r2SCAN gives Cu3NbSe2S2 (Cmm2, orthorhombic) a band centre from the valence band top (filled shells, S 3p) of -3.70 eV.